Q: What does RPBE give for cubic calcium ruthenium trioxide (CaRuO3) in Pm-3m, no. 221 (in the unit cell of CaSnO3)?
A: The density of states within about 0.2 eV of the Fermi level is 0.324 states/eV per atom, the spin polarisation near the Fermi level is -37.43 % and the largest spin moment on one atom is 1.659 μB.

Task: estimate the rev-vdW-DF2 result for hexagonal titanium(II) selenide (TiSe) in P63/mmc, no. 194 ((0001) biaxial strain, ε = -2.4%).
Answer: density of states within about 0.2 eV of the Fermi level 0.495 states/eV per atom, energy relative to the unstrained cell 11.73 meV/atom and mean in-plane stress, positive in tension -4.760 GPa

Task: estimate the LAK result for trigonal AlGaNSb in P3m1, no. 156.
Answer: density of states within about 0.2 eV of the Fermi level 0.229 states/eV per atom

Task: estimate the r²SCAN result for tetragonal vanadium(IV) oxide (VO2) in I41/amd, no. 141.
Answer: density of states within about 0.2 eV of the Fermi level 0.576 states/eV per atom, spin polarisation near the Fermi level 100 % and largest spin moment on one atom 1.143 μB

Q: What does PBE give for rhombohedral BiLaO6Ti2 in R32, no. 155?
A: The density of states within about 0.2 eV of the Fermi level is 0.447 states/eV per atom.

Q: What does PBE give for Ta2CO in P-6m2 (at 15 GPa)?
A: The density of states within about 0.2 eV of the Fermi level is 0.038 states/eV per atom.

Task: estimate the PBEsol result for rhombohedral ordered Mg0.5Zn0.5 in R-3m, no. 166 (pressure: 5 GPa).
Answer: density of states within about 0.2 eV of the Fermi level 0.352 states/eV per atom, mean Fermi velocity 11.95 10⁵ m/s and enthalpy relative to the CsCl type structure 105.2 meV/atom

Q: What does PBEsol give for orthorhombic CuHf2Ni in Amm2, no. 38?
A: The density of states within about 0.2 eV of the Fermi level is 0.971 states/eV per atom and the mean Fermi velocity is 2.200 10⁵ m/s.

Q: What does rev-vdW-DF2 give for trigonal MoSeTe3Ti in P3m1, no. 156 (uniaxial [11-20] strain of -4.5%, laterally clamped) (remark: doubtful)?
A: The density of states within about 0.2 eV of the Fermi level is 0.359 states/eV per atom and the energy relative to the unstrained cell is 12.54 meV/atom.

Task: estimate the PBEsol result for tetragonal Ca2NbO6Ti in P4/mmm, no. 123 (in the unit cell of Sr2TiNbO6).
Answer: density of states within about 0.2 eV of the Fermi level 0.198 states/eV per atom

Task: estimate the BLYP result for C16 NiZr2 ((001) biaxial strain, ε = +0.8%).
Answer: density of states within about 0.2 eV of the Fermi level 1.189 states/eV per atom, energy relative to the unstrained cell 1.352 meV/atom and mean in-plane stress, positive in tension 1.275 GPa

Q: What does PW91 give for cubic CaIn in Pm-3m, no. 221 (uniaxial strain ∥ [111]: +1%)?
A: The density of states within about 0.2 eV of the Fermi level is 0.493 states/eV per atom, the mean Fermi velocity is 8.900 10⁵ m/s, the energy relative to the unstrained cell is 0.658 meV/atom and the uniaxial stress, positive in tension is 0.702 GPa.

Task: estimate the r²SCAN result for tetragonal GeHgSeTe in P4/mmm, no. 123 (in the unit cell of HgSnSeTe).
Answer: density of states within about 0.2 eV of the Fermi level 0.304 states/eV per atom and mean Fermi velocity 5.973 10⁵ m/s

Task: estimate the PBEsol result for hexagonal ordered Hf0.25Ti0.75 in P-6m2, no. 187.
Answer: density of states within about 0.2 eV of the Fermi level 1.034 states/eV per atom and mean Fermi velocity 2.506 10⁵ m/s

Q: What does rSCAN give for tetragonal O5Ti4 in I4/m, no. 87 (pressure: 12 GPa)?
A: The density of states within about 0.2 eV of the Fermi level is 0.407 states/eV per atom.

Task: estimate the r2SCAN+rVV10 result for hexagonal ReS4W in P-6m2, no. 187 (pressure: 3 GPa).
Answer: density of states within about 0.2 eV of the Fermi level 0.406 states/eV per atom, spin polarisation near the Fermi level 39.72 % and largest spin moment on one atom 0.639 μB

Task: estimate the PBEsol result for tetragonal ordered Ru2Sb0.5P0.5 in P4mm, no. 99 (in the unit cell of Ru4AsP).
Answer: density of states within about 0.2 eV of the Fermi level 0.850 states/eV per atom

Task: estimate the AM05 result for cubic AgLi2Pb in F-43m, no. 216.
Answer: density of states within about 0.2 eV of the Fermi level 0.276 states/eV per atom and mean Fermi velocity 9.854 10⁵ m/s

Task: estimate the r²SCAN result for cubic Ba2CaO6Os in Fm-3m, no. 225 (pressure: 3 GPa).
Answer: density of states within about 0.2 eV of the Fermi level 0.433 states/eV per atom, spin polarisation near the Fermi level 99.93 % and largest spin moment on one atom 0.885 μB

Q: What does LAK give for ThRh in Cmcm?
A: The density of states within about 0.2 eV of the Fermi level is 0.573 states/eV per atom and the mean Fermi velocity is 5.973 10⁵ m/s.

Q: What does AM05 give for hexagonal niobium monophosphide (NbP) in P-6m2, no. 187 (in the unit cell of MoP)?
A: The density of states within about 0.2 eV of the Fermi level is 0.283 states/eV per atom and the mean Fermi velocity is 3.752 10⁵ m/s.

Q: What does PBE give for Zn2Mn2SeTe3 in P3m1 (on the lattice of Cd2Mn2SeTe3)?
A: The density of states within about 0.2 eV of the Fermi level is 0.289 states/eV per atom, the spin polarisation near the Fermi level is -15.95 % and the largest spin moment on one atom is 4.290 μB.

Q: What does LDA give for tetragonal Ag3Au3Cu2 in P-4m2, no. 115 (remark: doubtful: the k-mesh, or the interpolation on it, may be too coarse)?
A: The density of states within about 0.2 eV of the Fermi level is 0.326 states/eV per atom.

Task: estimate the PW91 result for tetragonal Al2PtRh in P4/mmm, no. 123 ((001) biaxial strain, ε = -1.5%).
Answer: density of states within about 0.2 eV of the Fermi level 0.521 states/eV per atom, mean Fermi velocity 4.742 10⁵ m/s, energy relative to the unstrained cell 6.180 meV/atom and mean in-plane stress, positive in tension -3.655 GPa

Task: estimate the r²SCAN result for rhombohedral ordered In0.5Al0.5 in R-3m, no. 166.
Answer: density of states within about 0.2 eV of the Fermi level 0.414 states/eV per atom

Task: estimate the LDA result for cuprostibite (dicopper antimonide).
Answer: density of states within about 0.2 eV of the Fermi level 0.293 states/eV per atom

Task: estimate the PBEsol result for PbRu2SnO6 in R3 (remark: doubtful).
Answer: density of states within about 0.2 eV of the Fermi level 0.301 states/eV per atom

Task: estimate the LAK result for rhombohedral C2MoZr in R-3m, no. 166 (uniaxial strain ∥ [0001]: -2.4%).
Answer: density of states within about 0.2 eV of the Fermi level 0.313 states/eV per atom and mean Fermi velocity 5.193 10⁵ m/s

Q: What does PBE give for cubic O6RbW2 in Fm-3m, no. 225 ((001) biaxial strain, ε = +3%)?
A: The density of states within about 0.2 eV of the Fermi level is 0.159 states/eV per atom.

Q: What does r2SCAN+rVV10 give for a sheet of MoSSe (remark: doubtful)?
A: The density of states within about 0.2 eV of the Fermi level is 0.423 states/eV per atom.

Task: estimate the revTPSS result for TaTi2N3 in Cm.
Answer: density of states within about 0.2 eV of the Fermi level 0.720 states/eV per atom

Task: estimate the revPBE result for La2Ag4MgIn in P4/mmm.
Answer: density of states within about 0.2 eV of the Fermi level 0.716 states/eV per atom